First-principles data

At the r2SCAN + T-matrix level, a beryllium atom occupying a carbon lattice site in 4H-SiC (4H phase, k site of the C sublattice, net charge +4, off-center relaxation of Be to a vacancy–interstitial-type geometry) (remark: not checked against measurements; the defect's scattering is probably a little low; a charged defect's resonance can depend on the cell's size) shows a minimum resonant phonon-scattering frequency, sharp or broad, from the phase shifts δ(ω) of 4.6 THz.
At the HSE06 (partly with r2SCAN force constants) + T-matrix level, a chromium atom occupying an aluminum lattice site in wurtzite AlN (space group #186) (q = -1, 4 unpaired spins) (remark: not checked against measurements; the defect's scattering is probably a little low; a charged defect's resonance can depend on the cell's size; leaves out scattering by the defect's spin or reorientation) shows a minimum resonant phonon-scattering frequency, sharp or broad, from the phase shifts δ(ω) of 4.0 THz.